We ran DFT-PBEsol on a titanium substitutional on hafnium in cubic Laves phase HfZn$_{2}$ (1 in 8) (remark: doubtful) and found that its electronic DOS in a window of about ±0.4 eV centered on the Fermi energy is 0.770 states/eV per atom, its total magnetization of the cell is 4.685 Bohr magnetons and its maximum spin magnetic moment on a single atom is 1.291 Bohr magnetons. When SnS (Pnma) is measured, the ionisation energy is 4.71 eV (single crystal, 300 K, XPS). When the SnS (010) surface (space group Pnma, No. 62) (4.0 Å film) is calculated with MS2, the ionization potential is 5.27 eV. We ran DFT (LDA) on the (001) surface of Sr2CuO4 (space group I4/mmm) (18.1 Å film) and found that its mean distance to the closest neighbouring atom is 2.058 Å, its extent of the slab's atomic coordinates along the surface normal is 15.87 Å and its shortest interatomic distance is 1.895 Å. When HfNbO4 (space group P-4m2) is calculated with MACE-MPA-0 (machine-learned potential), the volume per atom is 11.1 Å³ per atom. We ran DFT-PBEsol on the neutral hydrogen interstitial in 2H-SiC (space group P6$_{3}$mc, No. 186) (48-atom cell) (remark: doubtful) and found that its maximum spin magnetic moment on a single atom is 0.161 Bohr magnetons. When a nickel substitutional on chromium in W$_{2}$MoCrN$_{4}$ (space group P$\bar{3}$m1, No. 164) (1 in 4) is calculated with DFT-PBEsol, the electronic DOS in a window of about ±0.4 eV centered on the Fermi energy is 0.477 states/eV per atom, the spin polarization near the Fermi level is 5.45 %, the total magnetization of the cell is 4.07 Bohr magnetons and the maximum spin magnetic moment on a single atom is 1.126 Bohr magnetons. We ran BLYP on the (010) surface of GeSiP2 (space group Cm) (6.9 Å film) and found that its ionization potential is 4.72 eV. When an antimony substitutional on selenium in a sheet of W$_{3}$S$_{4}$Se$_{2}$ (12.5% Sb) is calculated with DFT-PBE, the vertical distance between the top and bottom atoms is 3.655 Å, the ⟨d⟩ from the doped site to its 3 NNs is 2.790 Å and the relative change in area per atom is 0.034 %. When Mg$_{3}$Zn$_{3}$Te$_{5}$Se (space group P31m, No. 157) is calculated with revPBE (remark: doubtful: it includes the strain energy of another functional's geometry), the heat of formation is -0.68 eV atom⁻¹. When the (100) surface of HfSiSe (space group P4/nmm) (3.6 Å film) is calculated with revPBE, the ionization potential is 4.90 eV. We ran vdW-DF-C09 on the LiBeAs (001) surface (space group P4/nmm, No. 129) (12.1 Å film) and found that its computed energy band gap is 1.27 eV. When a slab cut parallel to the (010) plane of NbMn (about 11 Å thick ({110} on the underlying cubic axes), with Fe for the outermost Mn) is calculated with vdW-DF-cx, the work function is 4.03 eV. We ran MACE-MPA-0 (machine-learned potential) on HfNi$_{2}$Sb (space group P6$_{3}$/mmc, No. 194) and found that its volume per atom is 15.9 Å³ per atom. When Sr2ZrTiO6 (space group Fm-3m) is calculated with DFT-PBEsol, the max. Γ phonon freq. (computed cell) is 843.8 cm-1. We ran PET-OMat-S (machine-learned potential) on Mn$_{4}$Co$_{3}$NiAl$_{4}$Si$_{4}$ (space group P$\bar{4}$3m, No. 215) and found that its Voigt–Reuss–Hill shear modulus is 99.34 GPa, its Young's modulus E in the Hill approximation is 256.4 GPa, its max. Γ phonon freq. (computed cell) is 406.9 cm-1 and its mixing energy relative to MnCoAlSi and MnNiAlSi in the F$\bar{4}$3m structure is -8.919 meV atom⁻¹. When the MnP-type CrP (001) surface (space group Pnma, No. 62) (8.9 Å film) is calculated with DFT-r2SCAN (remark: doubtful), the work function is 5.05 eV. We ran DFT-PBEsol on the (11-20) surface of ferroelectric LiNbO3 (space group R3c) (5.1 Å film) and found that its ionization potential is 6.36 eV. When the (0001) surface of Ni3S2 (space group R32) (9.5 Å film) is calculated with DFT-PBE, the electronic DOS in a window of about ±0.2 eV centered on the Fermi energy is 0.942 states/eV per atom. We ran PET-MAD-S 1.6 (machine-learned potential) on ZnGePAs (space group R3m, No. 160) and found that its c$_{44}$ is 34.06 GPa. We ran optB86b-vdW on Co$_{4}$Cu$_{3}$ (space group P3m1, No. 156) (remark: doubtful: it includes the strain energy of another functional's geometry) and found that its heat of formation is 0.08 eV atom⁻¹. We ran PET-OMat-S (machine-learned potential) on an iron substitutional on cobalt in C15 TaCo$_{2}$ (space group Fd$\bar{3}$m, No. 227) (1 in 16) and found that its energy of substitution is 0.06 eV. When Ge2BiSbTe5 (space group Cm) is calculated with DFT-PBEsol (remark: doubtful: the cell and its end members may not have kept one structure), the mixing energy relative to Ge$_{2}$Sb$_{2}$Te$_{5}$ and Ge$_{2}$Bi$_{2}$Te$_{5}$ in the Cm structure is 0.788 meV atom⁻¹. We ran DFT (LDA) on a sheet of WSSe (space group R3m) (2 layers) (remark: doubtful) and found that its electron affinity is 4.82 eV. When an antimony substitutional on tellurium in Cd$_{2}$SeTe (space group R3m, No. 160) (1 in 7) is calculated with optB88-vdW, the computed HOMO-LUMO gap is 0.000 eV.